First-principles data

At the LC-ωPBE-D3(BJ)/SMD//B3LYP-D4 level, the aqueous cleavage of the Si-Ge bond of SiH(GeH3)2-GeH3 (a cluster model of SiGe) by water (3 further explicit waters, in pure water, associative path) (remark: this method missed its lab check; the change with temperature is unreliable; ωB97M-V's barriers for Ge and SiGe are far above those from measured etch rates) shows a log10 of the Eyring rate per bond in s⁻¹ (80 °C, in pure water) of -8.1 and a log10 of the Eyring rate per bond in s⁻¹ (160 °C, in pure water) of -5.7. At the r2SCAN meta-GGA level, a Cr-for-Si substitution (CrSi) in quartz (SiO2) in No. 154 (net spin 1 μB at charge +1 and 2 μB at charge 0) (remark: such values missed their lab check) shows a relaxation energy (charge +1, from the geometry of charge 0) of 0.97 eV, a Huang Rhys factor (charge +1, from the geometry of charge 0) of 15, an effective phonon energy (charge +1, along the +1/0 configuration coordinate) of 53 meV, a relaxation energy (charge 0, from the geometry of charge +1) of 1.06 eV, a Huang Rhys factor (charge 0, from the geometry of charge +1) of 16 and an effective phonon energy (charge 0, along the +1/0 configuration coordinate) of 55 meV. According to CCSD(T)//ωB97X-D3(BJ), electron-impact dissociative attachment of GaH3(CO) gas forming GaH2(CO) and H⁻ (remark: not checked against measurements) has a thermochemical threshold energy at 0 K of 2.58 eV. According to PBE0-D3(BJ)//ωB97X-D3(BJ), the gas-phase dissociative ionization e⁻ + CH2SiMe3 → SiMe3⁺ + CH2 + 2 e⁻ (parent molecule: trimethylsilylmethyl radical) (remark: not checked against measurements) has a thermochemical threshold energy at 0 K of 10.48 eV. According to LAK on r²SCAN geometries, an O atom (bonded to 2 In and 1 Zn; 2.58 Å from the defect) at interstitial H (charge -1; as H on metal; nearest metals In at 1.8 Å, Zn at 1.9 Å, In at 2.3 Å, Ga at 2.5 Å and Zn at 3.4 Å) in amorphous In-Ga-Zn oxide (In:Ga:Zn = 5:1:3) (remark: such values missed their lab check; a learned potential made the glass; usually not the lowest form at this charge) has a quadrupole coupling C_Q of ¹⁷O of 4.77 MHz. At the PBEsol (partly with r²SCAN force constants) + T-matrix and Boltzmann transport level, a Mg-for-In substitution (MgIn) in Ga1 In1 O4 Zn1 in No. 160 (ordered model, charge +1, no free-carrier scattering, averaged over directions) (remark: the same calculation in r2SCAN missed its lab check on dopants that give free carriers; the defect's scattering is probably a little low; the real, disordered material conducts heat much less well) shows a threshold defect concentration (lowering the lattice thermal conductivity at 300 K by 10%) of 2.5e+19 cm⁻³ and a threshold defect concentration (lowering the lattice thermal conductivity at 300 K by 50%) of 4.4e+20 cm⁻³. At the harmonic transition-state theory on RPBE//rev-vdW-DF2 level, the reaction CHCHC* → C2H2* + C* on Si-terminated C54-TiSi2(111) (remark: the saddle has no imaginary mode on a rigid slab) shows a log10 of the forward rate constant in s⁻¹ (200 °C) of 0.5, a log10 of the forward rate constant in s⁻¹ (300 °C) of 2.7 and a log10 of the forward rate constant in s⁻¹ (400 °C) of 4.3. At the r²SCAN-D4//ωB97X-D3(BJ) level, the reaction PbOF(g) + e⁻ → PbO⁻(g) + F(g) (remark: not checked against measurements) shows a thermochemical threshold energy at 0 K of 2.08 eV. At the PBEsol at r²SCAN's lattice level, antisite P on the Ga sublattice (PGa) in zincblende GaP (charge +2, Td symmetry) (remark: further local modes may be missing) shows a mean distance from P to 4 P neighbours (for the defect's P, 64-site cell, one k-point) of 2.258 Å. At the PBEsol ΔSCF on r²SCAN+rVV10 geometries level, a Br atom (bonded to Ti; accepting an H bond from O; one of 2 alike) of intact adsorbed TiBr4 on a-Al2O3 functionalized with OH at 7.2 groups/nm² (coverage 0.90 per nm²) (remark: its lab check passed, but had no case like this; one small patch, and a learned potential made the glass; the surface is metastable, as it has a lower form; partly dissociated, with a bond stretched by over 18%; a bond of the surface opens) shows a core-level Br 3d5/2 binding energy (from the vacuum level of the adsorbate-free surface, calibrated to one measured line) of 73.60 eV. According to r²SCAN+rVV10, Y adatom on free-standing monolayer 2H-MoS2 (remark: such values missed their lab check) has a transition level above valence band (+2/+1) of 0.23 eV, a transition level below conduction band (+2/+1) of 1.54 eV and a transition level relative to the vacuum level (+2/+1) of -5.93 eV. According to rev-vdW-DF2, Rh(C2H5)(CO)2* → Rh(C2H4)(CO)2* + H* on Al/Rh-terminated RhAl(110) (remark: this method puts whole depositions too far uphill) has a reaction energy (each species adsorbed separately) of -0.58 eV. At the r2SCAN meta-GGA level, an O atom (bonded to 1 Ga and 3 Zn at 1.84 to 2.14 Å) in amorphous gallium zinc oxide with an atomic Ga:Zn ratio of 1:2 (defect-free, quenched sample 1) (remark: such values missed their lab check; a learned potential made the glass) shows a quadrupole coupling C_Q of ¹⁷O of 3.14 MHz and a field-gradient asymmetry η of 0.31. According to B3LYP-D4/C-PCM, the second transition state in the aqueous cleavage of the Si-O bond of SiF3-OAs(OH)2 (a cluster model of arsenic-doped oxide) by HF (3 further explicit waters, etchant at 1 mol/L, associative path; at this point: Si-O forms) has a Si-O distance (bond to the leaving group) of 1.706 Å, a magnitude of the imaginary frequency of 82 cm-1, a Si-O distance (forming bond) of 2.789 Å and an angle between the forming bond and the bond to the leaving group of 75 degrees. According to transition-state theory on rev-vdW-DF2 on r²SCAN+rVV10 geometries, one H2O molecule in a-Si2N2O (remark: not checked against measurements; a learned potential made the glass; for the intact gas, which may also react with the glass; uncertain by an order of magnitude or more; a real film may be far more permeable; in some cells the gas reacts beyond the saddle) has a log10 of the permeability in mol/(m s Pa) (dilute gas, 200 °C, median over 5 cells) of -46.2, a log10 of the permeability in mol/(m s Pa) (dilute gas, 400 °C, median over 5 cells) of -37.4 and a log10 of the permeability in mol/(m s Pa) (dilute gas, 900 °C, median over 5 cells) of -28.4. According to PBE0-D3(BJ)/SMD//B3LYP-D4, the reaction HF + SiH(GeH3)2(SiH3) → SiF(GeH3)2(SiH3) + H2 in aqueous solution (undissociated molecules at 1 mol/L in pure water, no explicit solvent) (remark: checked against only a few measurements; the continuum hydrates HF too weakly) has a Gibbs energy of reaction at 25 °C of -59.4 kJ/mol. At the RPBE//rev-vdW-DF2 level, CH2OH on Ru(10-11) (remark: the same calculation in rev-vdW-DF2 missed its lab check) shows a formation energy (against CH4(g), H2O(g) and H2(g)) of 1.49 eV. According to scalar-relativistic r²SCAN, an isolated system of one neutral rubidium atom and one neutral bismuth atom (lowest electronic state found, the interaction energy over the bare nuclei's repulsion) (remark: not checked against measurements; lacks spin-orbit coupling, which matters here) has a screening function (1.8 Å apart) of 0.000621, a screening function (2 Å apart) of 0.000343, a screening function (2.2 Å apart) of 0.000189, a screening function (2.4 Å apart) of 0.000106, a screening function (2.6 Å apart) of 3.14e-05 and a screening function (2.8 Å apart) of -1.42e-05. At the r²SCAN+rVV10 level, F2 on the bare Ta-terminated θ-TaN(0001) surface (coverage 1.12 per nm², reacted: split into 2 × F (on Ta), 1 F-F bond opened) (remark: this method missed its lab check; the surface is metastable, as it has a lower form) shows a reactive adsorption energy from the gas (negative if exothermic) of -10.59 eV. According to r2SCAN meta-GGA, an O atom (neighbours Ga at 1.81 Å (which has 4 O), Zn at 1.91 Å (4 O), Zn at 1.96 Å (5 O); 5.08 Å from the defect) at interstitial H (charge 0; as H on metal; nearest metals Zn at 1.7 Å, Zn at 1.8 Å, Zn at 2.1 Å, Ga at 3.3 Å and Ga at 3.5 Å) in amorphous gallium zinc oxide with an atomic Ga:Zn ratio of 2:1 (remark: a learned potential made the glass; this form is never the stable one in HSE06) has an isotropic ¹⁷O hyperfine coupling of -21.9 MHz, a principal ¹⁷O hyperfine value (smallest in size) of -8.6 MHz, a principal ¹⁷O hyperfine value (middle in size) of -8.9 MHz and a principal ¹⁷O hyperfine value (largest in size) of -48.3 MHz. According to r2SCAN meta-GGA, an O atom (bonded to 1 In, 2 Ga and 1 Zn; 2.74 Å from the defect) at an O vacancy (charge +2; the missing O was bonded to 2 In and 1 Zn; nearest metals Zn at 2.1 Å, In at 2.2 Å, In at 2.3 Å, In at 3.3 Å and Zn at 3.5 Å) in amorphous In-Ga-Zn oxide (In:Ga:Zn = 2:1:3) (remark: such values missed their lab check; a learned potential made the glass) has a quadrupole coupling C_Q of ¹⁷O of 3.47 MHz and a field-gradient asymmetry η of 0.25. At the r²SCAN+rVV10//rev-vdW-DF2 level, IrI3* → IrI2* + I* on Al/Ir-terminated IrAl(110) (remark: this method puts whole depositions too far uphill) shows a reaction energy (each species adsorbed separately) of -0.49 eV. According to LDA on r²SCAN geometries, slip by 1/2[1-10] on (110) in NiSi2 in Fm-3m (between atomic planes 1.90 Å apart) (remark: not checked against measurements) has a unstable stacking fault energy (relaxed only along the normal) of 1655 mJ/m². At the rev-vdW-DF2 level, the dissociation of adsorbed BF2 into adsorbed BF and F on B-precovered Mo(321) (23.4 B atoms per nm²) (1.11 nm² cell) (remark: not checked against measurements; the surface itself rearranges; the layer rearranges into a lower form than its reference; the layer has a lower arrangement that the search missed) shows a reaction energy (each species adsorbed separately) of 0.11 eV. At the ωB97M-V/SMD//B3LYP-D4 with no outer waters level, the aqueous conversion of [Sn(HO2)2(OH)2(H2O)2] (octahedral, singlet, ligand bound by 2 O, protonated at O ×2) to [Sn(HO2)2(OH)2(H2O)] (trigonal bipyramidal, singlet, ligand bound by 2 O, protonated at O ×2) (balanced by liquid water; ligand, in any protonation state: peroxide) (remark: not checked against measurements) shows a standard Gibbs energy change at 25 °C of 17.7 kJ/mol. According to r2SCAN meta-GGA, a native N interstitial next to a Si-for-Ga substitution (N_i–Si_Ga) in wurtzite GaN (charge 0, Cs symmetry, local vibrational mode: the 10th highest of 11, in a phonon gap) (remark: its lab check passed, but had no case like this) has a harmonic wavenumber of 409 cm-1, a harmonic wavenumber (¹⁵N in place of ¹⁴N at the defect's N) of 407 cm-1 and a harmonic wavenumber (³⁰Si in place of ²⁸Si at the defect's Si) of 403 cm-1. According to r²SCAN+rVV10//rev-vdW-DF2, the reaction Cu(hfac)(vtms)(g) + 3 Al(C2H5)3(g) → CuAl2(s) + Al(C2H5)2(hfac)(g) + vtms(g) + 7 C2H4(g) + 7/2 H2(g) (hfac: hexafluoroacetylacetonate, vtms: vinyltrimethylsilane, SiC5H12) (remark: this method missed its lab check, putting depositions too far uphill) has an electronic reaction energy of 4.37 eV, a reaction free energy with each gas at 1 bar (200 °C) of -1.82 eV, a reaction free energy with each gas at 1 bar (300 °C) of -2.90 eV and a reaction free energy with each gas at 1 bar (400 °C) of -3.98 eV. According to PBE0-D3(BJ)/SMD//B3LYP-D4, the Si–N bond-breaking reaction between H2PO4⁻ and a cluster mimicking silicon nitride (Si(NHSiH3)3-NH2) under aqueous conditions (3 further explicit waters, etchant at 1 mol/L, associative path) (remark: this method missed its lab check; ωB97M-V's Si-N barriers are far below those from measured etch rates) has a Gibbs energy barrier at 25 °C (largest rise from the reactants or any minimum reached first) of 37.8 kJ/mol and a log10 of the Eyring rate per bond in s⁻¹ (25 °C, 1 mol/L of etchant) of 6.2. At the ωB97M-V//ωB97X-D3(BJ) level, the gas-phase dissociative electron attachment e⁻ + ZnMe(NHtBu) → ZnMe + NHtBu⁻ (remark: not checked against measurements) shows a thermochemical threshold energy at 0 K of 2.64 eV. At the ωB97M(2)//PBE0-D3(BJ) level, the gas-phase reaction SnF4(AsH3) → SnF4 + AsH3 (remark: not checked against measurements) shows a bond dissociation enthalpy at 298 K of 40.8 kJ/mol. According to RPBE on rescaled PBEsol geometries, the close-packed A-step edge (square microfacet) on the (111) face of Co1 Si2 (fluorite structure, unreconstructed, terrace ending in a whole Si-Co-Si layer, one layer high, from the vicinal (223) surface with terraces 15.2 Å wide, third lowest-energy edge termination in PBEsol at midway chemical potentials, whose least coordinated atom is Co with 4 neighbours, with 1 fewer Si atom per period than the crystal and its terraces would have) (remark: such dipoles came out smaller than the few measured ones) has a step dipole moment per period (positive if it lowers the work function) of 0.625 D. At the ωB97M(2)//PBE0-D3(BJ) level, the gas-phase reaction GaMe2(OiPr) + H2O → GaMe(OH)(OiPr) + CH4 (remark: not checked against measurements) shows a reaction enthalpy at 298 K of -73.1 kJ/mol.